Crystal	Case	Theory	Remark	Result
Si(111) surface with each topmost Si atom capped by a single CH3	etch step (*Si)3Si(CH3) + HCl(g) → (*Si)2SiCl(CH3) + *SiH (HCl breaking the Si-Si back bond), periodic slab with a lateral area of 1.15 nm²	rev-vdW-DF2//r2SCAN+rVV10	not checked against measurements	adsorption energy before reaction (negative if bound) -0.13 eV; reaction energy (from the separated reactants to the product) 0.95 eV
gas-phase reaction SiCl(CH3)3 + Si(OH)(NH2)3 → Si(CH3)3(OSi(NH2)3) + HCl	second reactant: a molecular model of a silanol on nitride; surface modeled: silicon nitride	transition-state theory with Eckart tunneling on PW6B95-D3(BJ)//ωB97X-D3(BJ)	not checked against measurements	log10 of the rate constant in cm³ molecule⁻¹ s⁻¹ (100 °C, high-pressure limit) -28.3; log10 of the rate constant in cm³ molecule⁻¹ s⁻¹ (200 °C, high-pressure limit) -25.7; log10 of the rate constant in cm³ molecule⁻¹ s⁻¹ (300 °C, high-pressure limit) -24.0; log10 of the rate constant in cm³ molecule⁻¹ s⁻¹ (400 °C, high-pressure limit) -22.7
hydroxylated m-HfO2(-111) (2.3 terminal OH and 2.3 μ-OH per nm²)	band of the Si-N stretch of N bonded to two C, Hf and Si (mixed with the skeletal bend at N bonded to two C, Hf and Si; symmetric Si-C stretch of CH3 bonded to Si; one mode per cell) at the reacting site after the step O-H* + SiMe2(NMe2)2 → O-SiMe2(NMe2)* + HNMe2, lateral cell size 1.3 nm²	GGA-PBEsol	the product may have lower forms	mean length of the stretching bonds 1.830 Å
single Ir adatom at a close-packed step on vicinal Ta(110)	-	transition-state theory on r2SCAN+rVV10 with PBEsol's prefactor	this method missed its lab check on barriers; the program warned about an electronic state; the slab's magnetism may be an artefact; the prefactor is assumed, and may be tenfold off	rate per path of descending the step by exchange (25 °C) 0.21 s⁻¹; rate per path of descending the step by exchange (100 °C) 78 s⁻¹; rate per path of descending the step by exchange (250 °C) 65000 s⁻¹; rate per path of descending the step by exchange (400 °C) 2.7e+06 s⁻¹